Calculated properties

r2SCAN meta-GGA predicts that Sr2PdCu2 (C2/c) has a reflectance at a wavelength of 450 nm of 44 %, a reflectance at a wavelength of 550 nm of 47 %, a reflectance at a wavelength of 633 nm of 51 % and a reflectance at a wavelength of 650 nm of 52 %. r2SCAN meta-GGA predicts that AgZr6Sb2 (P-62m, no. 189) has a reflectance at a wavelength of 450 nm of 49 %, a reflectance at a wavelength of 550 nm of 54 %, a reflectance at a wavelength of 633 nm of 54 % and a reflectance at a wavelength of 650 nm of 54 %.